a-InZnO (In:Zn = 5:1), In atom (bonded to 6 O at 2.08 to 2.40 Å), defect-free, melt-quenched sample 3 | HSE06 on r2SCAN geometries (remark: such values missed their lab check, which had only other elements; a learned potential made the glass) | QCC C_Q for In-115: -281 MHz
GaN (gallium nitride), Ga_{i}-B_{Ga} pair, charge 0, spin 1/2, about Cs symmetry, nucleus: Ga with 3 N at 1.94 to 1.95 Å and 1 B at 2.00 Å, 2.99 Å from the atom with the most spin | DD-PBE0 on HSE06 geometries | e²qQ/h for ⁶⁹Ga: -14.5 MHz | Voronoi spin population of the atom: 0.100 electrons
a-InGaO (In:Ga = 2:1), O atom (bonded to 2 In and 2 Ga; 2.64 Å from the defect) at an O vacancy holding one H (charge +1; as H on metal; the missing O was bonded to 2 In and 2 Ga; nearest metals Ga at 2.0 Å, In at 2.0 Å, In at 2.2 Å, Ga at 2.5 Å and Ga at 3.7 Å) | r²SCAN (remark: such values missed their lab check; a learned potential made the glass) | C_Q(¹⁷O): -2.39 MHz | EFG asymmetry parameter η: 0.85
4H-SiC [P63mc], C vacancy complexed with vanadium at the Si position, ground-state configuration in each charge state | HSE (remark: not checked against measurements) | variation in defect formation energy with Fermi level at the top of the valence band, charge state -1, isotropic volume change of +1.5%: 24 meV | change in defect formation energy at -2% biaxial strain in the (001) plane for charge state -1, with the Fermi level at the VBM: 174 meV | change in defect formation energy at +2% biaxial strain in the (001) plane for charge state -1, with the Fermi level at the VBM: -446 meV | ΔE_form (-1% strain, uniaxial stress ∥ [100], q = -1, EF at VBM, most stable orientation): -20 meV | ΔE_form (+1% strain, uniaxial stress ∥ [100], q = -1, EF at VBM, most stable orientation): -109 meV